First-principles data

According to r2SCAN meta-GGA, O (interstitial) at a grain boundary in NiAl (CsCl prototype, asymmetric Σ75, (3 -4 0)/(2 -11 10), 52.2°) (number 1 of 141 candidate sites, most stable first, ranked by a machine-learned force field, solute areal density 0.81 nm⁻²) (remark: not checked against measurements; counted from an added atom in the bulk, though it's lower there on a host's site; may depend on the cell's size) has a segregation energy from an interstitial site in bulk NiAl (negative if bound) of -2.16 eV.